HfDy2S5 (Pnma, No. 62)
functional: DFT-r2SCAN
rms displacement at 298 K (S, a): 0.082 Å
rms displacement at 298 K (S, b): 0.079 Å
rms displacement at 298 K (S, c): 0.077 Å

Ruddlesden-Popper Ni2K3F7
functional: r²SCAN+U
rms displacement at 298 K (K, c): 0.105 Å
rms displacement at 298 K (K, perpendicular to c): 0.119 Å
rms displacement at 298 K (Ni, c): 0.078 Å
rms displacement at 298 K (Ni, perpendicular to c): 0.073 Å
rms displacement at 298 K (F, c): 0.110 Å
rms displacement at 298 K (F, perpendicular to c): 0.115 Å

Pd2MgCa2 (Immm, No. 71)
functional: DFT-r2SCAN
rms displacement at 298 K (Ca, a): 0.112 Å
rms displacement at 298 K (Ca, b): 0.106 Å
rms displacement at 298 K (Ca, c): 0.101 Å
rms displacement at 298 K (Mg, a): 0.101 Å
rms displacement at 298 K (Mg, b): 0.102 Å
rms displacement at 298 K (Mg, c): 0.122 Å

MgPt3(SO4)6 (R3)
functional: DFT-r2SCAN
rms displacement at 298 K (Mg, c): 0.088 Å
rms displacement at 298 K (Mg, perpendicular to c): 0.092 Å
rms displacement at 298 K (Pt, c): 0.081 Å
rms displacement at 298 K (Pt, perpendicular to c): 0.075 Å
rms displacement at 298 K (S, c): 0.082 Å
rms displacement at 298 K (S, perpendicular to c): 0.082 Å

NaFe3S2O14H6 (C2, No. 5)
functional: r²SCAN+U
rms displacement at 298 K (O, a): 0.104 Å
rms displacement at 298 K (O, b): 0.106 Å
rms displacement at 298 K (O, c): 0.105 Å

PdGdP (P63/mmc, No. 194)
functional: DFT-r2SCAN
rms displacement at 298 K (Gd, c): 0.077 Å
rms displacement at 298 K (Gd, perpendicular to c): 0.085 Å
rms displacement at 298 K (Pd, c): 0.099 Å
rms displacement at 298 K (Pd, perpendicular to c): 0.079 Å
rms displacement at 298 K (P, c): 0.116 Å
rms displacement at 298 K (P, perpendicular to c): 0.075 Å

ZnCdTeSe (R3m, No. 160)
functional: r²SCAN+rVV10
rms displacement at 298 K (Se, c): 0.116 Å
rms displacement at 298 K (Se, perpendicular to c): 0.124 Å

LiUO3 (R3c)
functional: r²SCAN+U
rms displacement at 298 K (Li, c): 0.344 Å
rms displacement at 298 K (Li, perpendicular to c): 0.102 Å
rms displacement at 298 K (U, c): 0.058 Å
rms displacement at 298 K (U, perpendicular to c): 0.065 Å
rms displacement at 298 K (O, c): 0.108 Å
rms displacement at 298 K (O, perpendicular to c): 0.092 Å

SnGaMn (I4/mmm, No. 139)
functional: DFT-r2SCAN
rms displacement at 298 K (Mn, c): 0.087 Å
rms displacement at 298 K (Mn, perpendicular to c): 0.094 Å
rms displacement at 298 K (Ga, c): 0.090 Å
rms displacement at 298 K (Ga, perpendicular to c): 0.100 Å
rms displacement at 298 K (Sn, c): 0.081 Å
rms displacement at 298 K (Sn, perpendicular to c): 0.096 Å

HfCs2S3 (Cmcm, No. 63)
functional: r²SCAN+rVV10
rms displacement at 298 K (Cs, a): 0.161 Å
rms displacement at 298 K (Cs, b): 0.151 Å
rms displacement at 298 K (Cs, c): 0.176 Å
rms displacement at 298 K (Hf, a): 0.124 Å
rms displacement at 298 K (Hf, b): 0.102 Å
rms displacement at 298 K (Hf, c): 0.090 Å

orthorhombic RuMoP
functional: DFT-r2SCAN
rms displacement at 298 K (P, a): 0.062 Å
rms displacement at 298 K (P, b): 0.060 Å
rms displacement at 298 K (P, c): 0.059 Å

Na3MoO4Cl (P4/nmm)
functional: DFT-r2SCAN
rms displacement at 298 K (Na, c): 0.130 Å
rms displacement at 298 K (Na, perpendicular to c): 0.124 Å
rms displacement at 298 K (Mo, c): 0.096 Å
rms displacement at 298 K (Mo, perpendicular to c): 0.088 Å
rms displacement at 298 K (O, c): 0.129 Å
rms displacement at 298 K (O, perpendicular to c): 0.125 Å

Zn3Ta2O8 (C2/c)
functional: DFT-r2SCAN
rms displacement at 298 K (Zn, a): 0.083 Å
rms displacement at 298 K (Zn, b): 0.091 Å
rms displacement at 298 K (Zn, c): 0.097 Å
rms displacement at 298 K (Ta, a): 0.070 Å
rms displacement at 298 K (Ta, b): 0.072 Å
rms displacement at 298 K (Ta, c): 0.067 Å

La3Pd4Ge4 (Immm)
functional: DFT-r2SCAN
rms displacement at 298 K (Ge, a): 0.114 Å
rms displacement at 298 K (Ge, b): 0.090 Å
rms displacement at 298 K (Ge, c): 0.089 Å

delafossite CoPdO2 (R-3m)
functional: r²SCAN+U
rms displacement at 298 K (Co, c): 0.048 Å
rms displacement at 298 K (Co, perpendicular to c): 0.048 Å
rms displacement at 298 K (Pd, c): 0.050 Å
rms displacement at 298 K (Pd, perpendicular to c): 0.064 Å
rms displacement at 298 K (O, c): 0.055 Å
rms displacement at 298 K (O, perpendicular to c): 0.061 Å

La2WO6 (P212121)
functional: DFT-r2SCAN
rms displacement at 298 K (O, a): 0.097 Å
rms displacement at 298 K (O, b): 0.098 Å
rms displacement at 298 K (O, c): 0.093 Å

Ag2(NH3)4SO4 (P-421c)
functional: r²SCAN+rVV10
rms displacement at 298 K (H, c): 0.201 Å
rms displacement at 298 K (H, perpendicular to c): 0.212 Å
rms displacement at 298 K (S, c): 0.110 Å
rms displacement at 298 K (S, perpendicular to c): 0.139 Å

CaIrTeO6 (P-31c)
functional: DFT-r2SCAN
rms displacement at 298 K (O, c): 0.090 Å
rms displacement at 298 K (O, perpendicular to c): 0.082 Å

HfO2 (Pmn21)
functional: DFT-r2SCAN
rms displacement at 298 K (Hf, a): 0.054 Å
rms displacement at 298 K (Hf, b): 0.054 Å
rms displacement at 298 K (Hf, c): 0.055 Å
rms displacement at 298 K (O, a): 0.071 Å
rms displacement at 298 K (O, b): 0.067 Å
rms displacement at 298 K (O, c): 0.075 Å

MgAl3SiO6(BO3) (Pnma)
functional: DFT-r2SCAN
rms displacement at 298 K (Mg, a): 0.068 Å
rms displacement at 298 K (Mg, b): 0.067 Å
rms displacement at 298 K (Mg, c): 0.073 Å
rms displacement at 298 K (Al, a): 0.065 Å
rms displacement at 298 K (Al, b): 0.056 Å
rms displacement at 298 K (Al, c): 0.056 Å

CaZnFeAs2O10 (P-1, No. 2)
functional: r²SCAN+U
rms displacement at 298 K (Fe, a): 0.088 Å
rms displacement at 298 K (Fe, b): 0.073 Å
rms displacement at 298 K (Fe, c): 0.090 Å
rms displacement at 298 K (As, a): 0.076 Å
rms displacement at 298 K (As, b): 0.074 Å
rms displacement at 298 K (As, c): 0.078 Å

MnSO4 (Cmcm, No. 63)
functional: r²SCAN+U
rms displacement at 298 K (O, a): 0.102 Å
rms displacement at 298 K (O, b): 0.107 Å
rms displacement at 298 K (O, c): 0.106 Å

CrAg3F7 (Cm, No. 8)
functional: r²SCAN+U
rms displacement at 298 K (Ag, a): 0.133 Å
rms displacement at 298 K (Ag, b): 0.153 Å
rms displacement at 298 K (Ag, c): 0.153 Å
rms displacement at 298 K (Cr, a): 0.107 Å
rms displacement at 298 K (Cr, b): 0.108 Å
rms displacement at 298 K (Cr, c): 0.108 Å

MgMn2P2O8 (P-1, No. 2)
functional: r²SCAN+U
rms displacement at 298 K (Mg, a): 0.081 Å
rms displacement at 298 K (Mg, b): 0.091 Å
rms displacement at 298 K (Mg, c): 0.112 Å
rms displacement at 298 K (Mn, a): 0.099 Å
rms displacement at 298 K (Mn, b): 0.089 Å
rms displacement at 298 K (Mn, c): 0.079 Å